First-principles data

compound, system, theory, result
"H2S adsorbed on Si(100)-(2×1), with one F on each dimer atom", "coverage 0.85 per nm², intact", r2SCAN+rVV10, shortest nonbonded S···F distance between adsorbate S and surface F 2.99 Å; maximum change in S–H bond length upon adsorption 0.001 Å
"atomic S adsorbed on fluorinated α-Al2O3(0001), with 15.3 bridging F per nm²", 0.73/nm² coverage, r2SCAN+rVV10, shortest nonbonded S···F distance between adsorbate S and surface F 3.16 Å